Within PBEsol, CrMnTiV(110) surface (F4̄3m) (4.1 Å thick) is found to have a WF of 4.47 eV.
Within r²SCAN, Mg₄NiO₅(100) surface (C2/m) (4.3 Å thick) is found to have a surface energy per unit area of 3.44 J m-2.
A neutral aluminum-on-nickel antisite defect in Al₅CoNi₂Ru₂ (P4/mmm) (supercell of 40 atoms) was studied in PBEsol (remark: doubtful), where its net magnetic moment of the simulation cell (spin only) equals 1.695 Bohr magnetons.
Within r²SCAN, the (010) surface of Ca3Zn2Si4 (C2/m) (4.1 Å film) is found to have a surface energy per unit area of 1.03 J m-2.
As₂BaMg₂ (I4/mmm) was studied in LDA, where its calculated direct gap Eg,dir equals 0.910 eV.
A (100) film of SrScHfPt2 (about 9 Å thick) was studied in PBEsol, where its mean density of states in a window of roughly ±0.2 eV centred on EF equals 1.106 states/eV per atom.
AgCu₂Ni (I4/mmm) was studied in EAM (force field), where its elastic stiffness c44 equals 44.69 GPa, its isotropic Poisson ratio (VRH) equals 0.414, its speed of sound (longitudinal, polycrystalline) equals 3.924 km s⁻¹, its isotropic aggregate VS equals 1.502 km s⁻¹ and its θD from elastic constants equals 213.9 K.
The neutral selenium vacancy (next to 4 Mg) in BaMg₂MnSe₄ (P2₁/m) (supercell of 32 atoms) was studied in N12, where its net magnetic moment of the simulation cell (spin only) equals 0.004 Bohr magnetons and its largest atomic spin magnetic moment equals 3.790 Bohr magnetons.
An isolated sheet of Cl₂MnO₂Sn₂ (C2/m) (2 layers thick) was studied in PBEsol+DMFT (remark: not the ground state), where its largest long-lived d-shell local moment in the paramagnetic state equals 4.835 Bohr magnetons and its largest instantaneous d-electron local moment equals 4.852 Bohr magnetons.
Within r²SCAN, beta-copper pyrovanadate (C2/c) (remark: not the ground state) is found to have a total magnetic moment per atom of 0.18 μ_B/atom.
BaSrPt2Te2 (Imm2) was studied in PBEsol, where its calculated band gap equals 0.00 eV.
Within LDA, GaPd₂Sr (R3̄m) is found to have a mean density of states in a window of roughly ±0.4 eV centred on EF of 0.406 states/eV per atom.